2H-WTe₂ (P6₃/mmc), Zr_W, site fraction 1/8 by HSE06 hybrid DFT -> theoretical E_gap (HOMO-LUMO) 0.000 eV